{"formula": "Ti8PdSn2", "sg": "C2/m", "xc": "r2SCAN + spin-orbit coupling", "magnetic anisotropy constant K [MJ/m³]": 0.071, "magnetocrystalline anisotropy energy [meV per magnetic atom]": 0.011}
{"formula": "Fe6GaGe", "sg": "P4/mmm", "xc": "r2SCAN + spin-orbit coupling", "magnetic anisotropy constant K [MJ/m³]": -1.06, "magnetocrystalline anisotropy energy [meV per magnetic atom]": -0.11}
{"formula": "HfFe", "sg": "Pm-3m, No. 221", "xc": "r2SCAN + spin-orbit coupling", "magnetic anisotropy constant K [MJ/m³]": 1.29, "magnetocrystalline anisotropy energy [meV per magnetic atom]": 0.25}
{"formula": "NbFeNi2", "sg": "P4/mmm, No. 123", "xc": "r2SCAN + spin-orbit coupling", "magnetic anisotropy constant K [MJ/m³]": 0.12, "magnetocrystalline anisotropy energy [meV per magnetic atom]": 0.037, "μ₀H_a [T]": 1.4}
{"formula": "PbFe2(P2O7)2", "sg": "P-1, No. 2", "xc": "r2SCAN + spin-orbit coupling", "magnetic anisotropy constant K [MJ/m³]": 0.085, "magnetocrystalline anisotropy energy [meV per magnetic atom]": 0.069}
{"formula": "CsGdS2", "sg": "R-3m", "xc": "r2SCAN + spin-orbit coupling", "magnetic anisotropy constant K [MJ/m³]": 0.041, "magnetocrystalline anisotropy energy [meV per magnetic atom]": 0.030}
{"formula": "Fe3Si", "sg": "P63/mmc, No. 194", "xc": "r2SCAN + spin-orbit coupling", "magnetic anisotropy constant K [MJ/m³]": -1.21, "magnetocrystalline anisotropy energy [meV per magnetic atom]": -0.12, "experiment": "Fe3Si (D0_3 (AlFe3 type), Fm-3m): magnetic anisotropy constant = 0.0108 MJ/m³ (0 K)"}
{"formula": "LiCrHfS4", "sg": "Imma, No. 74", "xc": "r2SCAN + spin-orbit coupling", "magnetic anisotropy constant K [MJ/m³]": 0.0057, "magnetocrystalline anisotropy energy [meV per magnetic atom]": 0.0049}
{"formula": "Ni2RhPt9", "sg": "P4/mmm, No. 123", "xc": "r2SCAN + spin-orbit coupling", "magnetic anisotropy constant K [MJ/m³]": -0.98}
{"formula": "huntite-type GdAl3(BO3)4", "xc": "r2SCAN + spin-orbit coupling", "magnetic anisotropy constant K [MJ/m³]": -0.086, "magnetocrystalline anisotropy energy [meV per magnetic atom]": -0.098}
{"formula": "MgVSi2O6", "sg": "C2/c, No. 15", "xc": "r2SCAN + spin-orbit coupling", "magnetic anisotropy constant K [MJ/m³]": 0.036, "magnetocrystalline anisotropy energy [meV per magnetic atom]": 0.025}
{"formula": "Sc3MnZn2", "sg": "P4/mmm", "xc": "r2SCAN + spin-orbit coupling", "magnetic anisotropy constant K [MJ/m³]": -0.11, "magnetocrystalline anisotropy energy [meV per magnetic atom]": -0.080}
{"formula": "LaRu3Ga2", "sg": "P6/mmm, No. 191", "xc": "r2SCAN + spin-orbit coupling", "magnetic anisotropy constant K [MJ/m³]": 1.43, "magnetocrystalline anisotropy energy [meV per magnetic atom]": 0.32, "μ₀H_a [T]": 14, "magnetic hardness parameter κ": 5.05, "theoretical maximum energy product [kJ/m³]": 14}
{"formula": "Sc5Co4Sn", "sg": "P4/mmm, No. 123", "xc": "r2SCAN + spin-orbit coupling", "magnetic anisotropy constant K [MJ/m³]": -0.11, "magnetocrystalline anisotropy energy [meV per magnetic atom]": -0.028}
{"formula": "YZr2Co2", "sg": "I4/mmm, No. 139", "xc": "r2SCAN + spin-orbit coupling", "magnetic anisotropy constant K [MJ/m³]": -0.037, "magnetocrystalline anisotropy energy [meV per magnetic atom]": -0.011}
{"formula": "La3MnAlS7", "sg": "P63", "xc": "r2SCAN + spin-orbit coupling", "magnetic anisotropy constant K [MJ/m³]": -0.078, "magnetocrystalline anisotropy energy [meV per magnetic atom]": -0.13}
{"formula": "MgNi5Sb", "sg": "P4/mmm", "xc": "r2SCAN + spin-orbit coupling", "magnetic anisotropy constant K [MJ/m³]": 0.29, "magnetocrystalline anisotropy energy [meV per magnetic atom]": 0.034}
{"formula": "V2CrCo", "sg": "P4/mmm, No. 123", "xc": "r2SCAN + spin-orbit coupling", "magnetic anisotropy constant K [MJ/m³]": 0.065, "magnetocrystalline anisotropy energy [meV per magnetic atom]": 0.0050, "μ₀H_a [T]": 0.57, "magnetic hardness parameter κ": 0.99, "theoretical maximum energy product [kJ/m³]": 17}
{"formula": "V4SbSe8", "sg": "I-4m2, No. 119", "xc": "r2SCAN + spin-orbit coupling", "magnetic anisotropy constant K [MJ/m³]": 0.064, "magnetocrystalline anisotropy energy [meV per magnetic atom]": 0.030, "μ₀H_a [T]": 0.53, "magnetic hardness parameter κ": 0.94, "theoretical maximum energy product [kJ/m³]": 18}
{"formula": "VRhAs", "sg": "P-62m, No. 189", "xc": "r2SCAN + spin-orbit coupling", "magnetic anisotropy constant K [MJ/m³]": 0.29, "magnetocrystalline anisotropy energy [meV per magnetic atom]": 0.079}
{"formula": "Ti3V3Pd2", "sg": "R32", "xc": "r2SCAN + spin-orbit coupling", "magnetic anisotropy constant K [MJ/m³]": 0.15, "magnetocrystalline anisotropy energy [meV per magnetic atom]": 0.037}
{"formula": "Li4FeGeO6", "sg": "C2, No. 5", "xc": "r2SCAN + spin-orbit coupling", "magnetic anisotropy constant K [MJ/m³]": 0.048, "magnetocrystalline anisotropy energy [meV per magnetic atom]": 0.030}
{"formula": "La2FeCo2", "sg": "Immm", "xc": "r2SCAN + spin-orbit coupling", "magnetic anisotropy constant K [MJ/m³]": 0.60, "magnetocrystalline anisotropy energy [meV per magnetic atom]": 0.13}
{"formula": "Ba6Co2ON6", "sg": "R-3", "xc": "r2SCAN + spin-orbit coupling", "magnetic anisotropy constant K [MJ/m³]": 0.13, "magnetocrystalline anisotropy energy [meV per magnetic atom]": 0.12, "μ₀H_a [T]": 1.4, "magnetic hardness parameter κ": 1.79, "theoretical maximum energy product [kJ/m³]": 10}
{"formula": "YCo4P2", "sg": "P42/mnm, No. 136", "xc": "r2SCAN + spin-orbit coupling", "magnetic anisotropy constant K [MJ/m³]": 0.52, "magnetocrystalline anisotropy energy [meV per magnetic atom]": 0.074, "μ₀H_a [T]": 1.8, "magnetic hardness parameter κ": 1.13, "theoretical maximum energy product [kJ/m³]": 102}
{"formula": "Ti3CoIr2", "sg": "P4/mmm", "xc": "r2SCAN + spin-orbit coupling", "magnetic anisotropy constant K [MJ/m³]": -0.35, "magnetocrystalline anisotropy energy [meV per magnetic atom]": -0.19}
{"formula": "Sr2CrF8", "sg": "C2/m, No. 12", "xc": "r2SCAN + spin-orbit coupling", "magnetic anisotropy constant K [MJ/m³]": 0.14, "magnetocrystalline anisotropy energy [meV per magnetic atom]": 0.14}
{"formula": "SrZn2MnF8", "sg": "I-4", "xc": "r2SCAN + spin-orbit coupling", "magnetic anisotropy constant K [MJ/m³]": -0.011, "magnetocrystalline anisotropy energy [meV per magnetic atom]": -0.010}
{"formula": "Fe2ZnAl", "sg": "Cmmm, No. 65", "xc": "r2SCAN + spin-orbit coupling", "magnetic anisotropy constant K [MJ/m³]": 0.25, "magnetocrystalline anisotropy energy [meV per magnetic atom]": 0.039}
{"formula": "MnIn2F6", "sg": "P-1, No. 2", "xc": "r2SCAN + spin-orbit coupling", "magnetic anisotropy constant K [MJ/m³]": 0.016, "magnetocrystalline anisotropy energy [meV per magnetic atom]": 0.012}
{"formula": "ScMn4Si2", "sg": "Cmmm, No. 65", "xc": "r2SCAN + spin-orbit coupling", "magnetic anisotropy constant K [MJ/m³]": 0.35, "magnetocrystalline anisotropy energy [meV per magnetic atom]": 0.056}
{"formula": "Ti2CoIr2AgAl2", "sg": "P-4m2, No. 115", "xc": "r2SCAN + spin-orbit coupling", "magnetic anisotropy constant K [MJ/m³]": -0.91, "magnetocrystalline anisotropy energy [meV per magnetic atom]": -0.66}